DFT results

* cubic perovskite SnPbO3 (Pm-3m): optB88-vdW bulk modulus K 135 GPa
* Ir9Mo (P-6m2): GFN1-xTB (tight binding) bulk modulus K 188 GPa